Simulation summary

When thermal ALD of Ru on Ru(0001) from Ru(cymene)(chd), then O2, then CH3OH (doses: 10 Pa for 2 s then 100 Pa for 10 s then 100 Pa for 10 s, with 5 s purges, chd: 1,3-cyclohexadiene, cymene: p-cymene) is calculated with a mean-field microkinetic model on optB88-vdW//rev-vdW-DF2 (worse than guessing on published processes) (remark: this model missed its lab check; the model has no sink for the precursor's carbon, so any that stays limits growth; no sign that the precursor is stable), the highest temperature of the ALD window (scanned from 50 to 400 °C) is 400 °C.